Q: What does r²SCAN+rVV10 give for a film of cubic Cu3TaSe4(110) on trigonal Rb2PtC2(10-10)?
A: The work of separation is 0.66 J/m² and the interface dipole is 3.75 eV.